Crystal & Space group & System & Method & Remark & Magnetization M [μ_B/atom] \\
\hline
BiCoRh$_2$ & #139 & - & hybrid DFT (HSE06) & doubtful: it relaxed to a cell whose proportions differ from the given one's by over 8% & 0.67 \\
Ga$_2$MoO$_8$Sb & #65 & - & hybrid DFT (HSE06) & not the ground state & 0.08 \\
Co$_6$PdRh & #187 & - & AM05 & - & 1.40 \\
Mn4Pd4Ni & I4/mmm & - & DFT-PBEsol & - & 1.80 \\
AlMnNbPt & #216 & - & DFT-PBEsol & - & 0.15 \\
MnO$_8$Pt$_3$ & #166 & - & LDA+U & - & 0.25 \\
CoIrNi$_6$ & #123 & - & DFT-PBEsol & - & 0.74 \\
FeCo7 & P4/mmm & - & DFT (r2SCAN) & - & 1.93 \\
In$_3$Pu & #123 & ε$_{biax}$ = +2.4% in the (001) plane & DFT (LDA) & not the ground state & 0.00 \\
InU & #123 & - & DFT-PBEsol & doubtful & 0.86 \\
Co$_6$Cu$_2$IrRu$_6$ & #8 & +0.8% [001] uniaxial strain & DFT (r2SCAN) & not the ground state & 1.14 \\
H$_8$Ni$_3$O$_{12}$P$_2$ & #14 & - & hybrid DFT (HSE06) & - & 0.24 \\